{"formula": "alpha-Ga₂O₃", "sg": "R-3c", "case": "point defect C(O), -1 charge state with 1 unpaired e⁻", "xc": "r2SCAN", "C–Ga interatomic distance (2 closest Ga neighbours) [angstrom]": 1.93, "force constant k of the C–Ga stretch (2 nearest Ga atoms) [eV/Å²]": 12.8, "C–Ga distance (3rd to 4th nearest Ga atoms) [angstrom]": 2.05, "radial force constant per pair for the 3rd to 4th shortest C–Ga distances [eV/Å²]": 5.2}